First-principles data

With DFT-r2SCAN, we obtain for BaSr (space group Fd-3m) a volume per atom of 60 Å³ per atom. Calculations on PtGeTe (space group #198) with r²SCAN+D4 yield a theoretical density of 10.63 g/cm3 and a formation energy with respect to competing phases of 26 meV atom⁻¹.